Bi2O2Te [I4/mmm], (100) surface by PET-MAD => machine learning force field (MLFF) energy of nondissociative H2O adsorption at MLFF-relaxed geometries -0.78 eV